First-principles data

When a Ga atom (neighbours O at 1.86, 1.87 and 1.89 Å; nearest metal Zn at 2.90 Å; 1.8 Å from the defect) with the most spin in its sphere at an O vacancy holding one H (charge 0; as H on metal; the missing O was bonded to 1 Ga and 2 Zn; nearest metals Zn at 1.7 Å, Ga at 1.8 Å, Zn at 2.1 Å, Zn at 3.1 Å and Zn at 3.2 Å) in amorphous InGaZnO_x (In/Ga/Zn molar ratio 1/1/4) is calculated with DFT (r2SCAN) (remark: not checked against measurements; a learned potential made the glass; it may ionize in a larger cell; this method's Ga and In couplings were 30 to 70% too small in two measured radicals; the isotropic part lacks core polarization; this form is never the stable one in HSE06), the isotropic ⁶⁹Ga hyperfine coupling is 2702 MHz, the principal ⁶⁹Ga hyperfine value (smallest in size) is 2630 MHz, the principal ⁶⁹Ga hyperfine value (middle in size) is 2632 MHz and the principal ⁶⁹Ga hyperfine value (largest in size) is 2843 MHz.